Simulation summary

crystal, case, functional, average AIM (Bader) charge of Gd [e], average AIM (Bader) charge of Hf [e], average AIM (Bader) charge of O [e]
HfO2 (polar orthorhombic Pca2₁) doped with Gd on 6.25% of the cation sublattice and charge-balanced by vacancies on 1.56% of O sites, "in-plane cell vectors of the polar phase's (111) plane scaled by +2% biaxial strain, own orientation of lowest energy, one special quasi-random Hf30Gd2O63 cell", r²SCAN+rVV10, 2.20, 2.73, -1.37